Computed values

We ran r²SCAN on potassium lithium molybdate (#9) and found that its effective hole mass along a direction tilted 2° from the c axis is 4.2 m_e, its b-axis hole mass m_h,b is 21 m_e and its m_h* (2° from a*) is 28 m_e.
When Ba₂GaO₃F (#129) is calculated with r²SCAN, the in-plane (ab) hole effective mass is 1.1 m_e.
When Cs₂Fe(CO₃)₂ (#12) is calculated with r²SCAN+U, the b-axis hole mass m_h,b is 2.6 m_e.
We ran r²SCAN on ordered AgAlTe₀.₅S₁.₅ (#5) and found that its hole effective mass at 6° from the a axis is 1.9 m_e, its hole effective mass at 6° from the normal to the ab plane is 2.7 m_e and its b-axis hole mass m_h,b is 3.8 m_e.
When Sr2PtHfO6 (C2/m) is calculated with r²SCAN, the b-axis hole mass m_h,b is 2.3 m_e, the hole effective mass at 10° from the normal to the ab plane is 2.5 m_e and the hole effective mass at 10° from the a axis is 3.4 m_e.
We ran r²SCAN on RbLiSiF₆ (#149) and found that its in-plane (ab) hole effective mass is 35 m_e and its hole effective mass along the c axis is 42 m_e.
When MnPaNpO₆ (#15) is calculated with r²SCAN+U, the effective hole mass along a direction tilted 19° from the c axis is 16 m_e, the b-axis hole mass m_h,b is 19 m_e and the m_h* (19° from a*) is 22 m_e.
When CaZrTi2O7 (P-1) is calculated with r²SCAN, the effective mass of holes at an angle of 7° to [011] is 4.5 m_e, the m_h* (14° from a*) is 6.0 m_e and the effective mass of holes at an angle of 23° to [011̄] is 7.7 m_e.
We ran r²SCAN+U+rVV10 on K₂MnBr₅ (#107) and found that its in-plane (ab) hole effective mass is 1.1 m_e and its hole effective mass along the c axis is 1.4 m_e.
We ran r²SCAN+U+rVV10 on K₃WBr₂Cl₆ (#12) and found that its b-axis hole mass m_h,b is 2.9 m_e, its hole effective mass at 12° from the normal to the ab plane is 6.3 m_e and its hole effective mass at 12° from the a axis is 11 m_e.
When Na2PtO2 (Immm) is calculated with r²SCAN, the effective hole mass parallel to a is 1.0 m_e, the b-axis hole mass m_h,b is 9.4 m_e and the hole effective mass along the c axis is 11 m_e.
When ordered Ba₁.₅Sr₀.₅CaMoO₆ (#115) is calculated with r²SCAN, the in-plane (ab) hole effective mass is 2.5 m_e and the hole effective mass along the c axis is 2.6 m_e.
When MgTiTeO₆ (#163) is calculated with r²SCAN, the in-plane (ab) hole effective mass is 7.9 m_e and the hole effective mass along the c axis is 2.9 m_e.
We ran r²SCAN+rVV10 on RbLaCdS₃ (#63) and found that its b-axis hole mass m_h,b is 1.9 m_e, its effective hole mass parallel to a is 2.1 m_e and its hole effective mass along the c axis is 7.7 m_e.
We ran r²SCAN on KTbCr₂O₈ (#19) and found that its effective hole mass parallel to a is 15 m_e, its b-axis hole mass m_h,b is 18 m_e and its hole effective mass along the c axis is 34 m_e.
We ran r²SCAN+rVV10 on ordered GeSe₀.₅S₁.₅ (#8) and found that its effective hole mass along a direction tilted 19° from the c axis is 1.5 m_e, its b-axis hole mass m_h,b is 2.0 m_e and its m_h* (19° from a*) is 3.7 m_e.
We ran r²SCAN+rVV10 on C₁₀H₁₅NO₂ (#2) and found that its effective mass of holes at an angle of 25° to [11̄0] is 3.8 m_e, its effective mass of holes at an angle of 12° to [110] is 6.7 m_e and its hole effective mass perpendicular to the ab plane is 40 m_e.
When K₄Al₂Nb₁₁O₂₀F (#139) is calculated with r²SCAN, the in-plane (ab) hole effective mass is 3.9 m_e and the hole effective mass along the c axis is 4.5 m_e.
We ran r²SCAN+rVV10 on Cs₂Zn₂S₃ (#12) and found that its b-axis hole mass m_h,b is 0.58 m_e and its hole effective mass at 15° from the normal to the ab plane is 5.2 m_e.
We ran r²SCAN on SrYAuSe₂S (#63) and found that its effective hole mass parallel to a is 0.29 m_e, its b-axis hole mass m_h,b is 1.1 m_e and its hole effective mass along the c axis is 1.3 m_e.
When CaRhF₆ (#149) is calculated with r²SCAN, the in-plane (ab) hole effective mass is 17 m_e.
We ran r²SCAN+rVV10 on Rb₂K₂ZnSb₂ (#166) and found that its in-plane (ab) hole effective mass is 2.5 m_e and its hole effective mass along the c axis is 4.9 m_e.
We ran r²SCAN on TlZnBe₃F₉ (#188) and found that its in-plane (ab) hole effective mass is 17 m_e and its hole effective mass along the c axis is 3.6 m_e.
We ran r²SCAN+rVV10 on K3Tl3PbBr8 (R-3m) and found that its in-plane (ab) hole effective mass is 2.9 m_e and its hole effective mass along the c axis is 0.84 m_e.